DFT results

PtIn32As7P24 (space group Cmm2), (010) surface by r2SCAN+rVV10 → specific surface energy 0.78 J m-2
Sc2TiN3 (space group I4/mmm), (001) surface by r2SCAN+rVV10 → specific surface energy 1.54 J m-2
A15 Mo3Pt (space group Pm-3n), (221) surface by r²SCAN → specific surface energy 2.91 J m-2
Nb5Ga2Sb (space group I4/mcm), (100) surface by r²SCAN → specific surface energy 2.29 J m-2
Na2MgBr4 (space group Cmmm), (201) surface by r2SCAN+rVV10 → specific surface energy 0.22 J m-2
Cs4SrSn3Se9 (space group R3), (01-12) surface by r2SCAN+rVV10 (remark: perhaps lowered by a distortion) → specific surface energy 0.47 J m-2
Rb8Na16Sb7PSe32 (space group I-42m), (301) surface by r²SCAN (remark: perhaps lowered by a distortion) → specific surface energy 0.30 J m-2
Ag2CdSiTe4 (space group I-4), (101) surface by r2SCAN+rVV10 → specific surface energy 0.38 J m-2
GdAl2Si2 (space group P-3m1), (10-11) surface by r²SCAN → specific surface energy 0.85 J m-2
chalcopyrite CuInSe2 (space group I-42d), (101) surface by r²SCAN → specific surface energy 0.44 J m-2
Sr9Ca17CdO27 (space group R3m), (01-12) surface by r²SCAN → specific surface energy 0.69 J m-2
BaPd6Ga4 (space group P-6m2), (20-21) surface by r²SCAN → specific surface energy 1.01 J m-2
GdAg3Br6 (space group C2), (11-1) surface by r2SCAN+rVV10 → specific surface energy 0.26 J m-2
Ba2TiVS6 (space group P-3m1), (01-11) surface by r²SCAN → specific surface energy 0.28 J m-2
Ti3PtC2 (space group P63/mmc), (10-12) surface by r²SCAN → specific surface energy 2.17 J m-2
Zr2CN (space group R-3m), (10-14) surface by r²SCAN → specific surface energy 1.60 J m-2